Computed values

According to DFT (PBEsol), the band of the O-H stretch of OH bonded to Hf (2 modes per cell) at the reacting site before the step O-Hf(NEtMe)(OH)2* + H2O → O-Hf(OH)3* + HNEtMe (earlier: Hf(NEtMe)4 binds at O-H and loses NEtMe as HNEtMe, then H2O replaces the grafted group's NEtMe with OH, releasing HNEtMe (twice)) on low-cristobalite SiO2(101) (single-silanol coverage: 4.9 nm⁻²) (cell covering 1.6 square nanometres) has a mean length of the stretching bonds of 0.971 Å.
At the rev-vdW-DF2 level, the band of the C-C stretch of CH bonded to two C (mixed with the bend of CH bonded to two C; the 2nd highest in wavenumber of 4 such; one mode per cell) at the reacting site after the step Si-H* + SiPh(OMe)3 → Si-SiPh(OMe)2* + MeOH on H-saturated Si(100)-2×1 (two H per dimer, one on each Si) (cell covering 1.2 square nanometres) (remark: the product may have lower forms) shows a mean length of the stretching bonds of 1.399 Å.
At the r2SCAN+rVV10 level, the band of the Co-C stretch of CH bonded to two C and Co (mixed with the skeletal bend at CH bonded to two C and Co; one mode per cell) at the reacting site after the step CoCp(CO)2 → Co(C5H5)(CO)* + CO* on bare ruthenium (0001) substrate (cell covering 1.0 square nanometres) (remark: the product may have lower forms) shows a mean length of the stretching bonds of 2.079 Å, a Cartesian force constant between the bond's two atoms (along the bond) of 5.0 eV/Å² and a share of the named motion in the band of 62 %.
At the rev-vdW-DF2 level, the band of the antisymmetric C-H stretch of CH3 bonded to In and Mo (one mode per cell) at the reacting site after the step InMe3 → InMe2* + Me* on bare molybdenum (110) substrate (cell covering 1.1 square nanometres) (remark: the product may have lower forms) shows a mean length of the stretching bonds of 1.102 Å.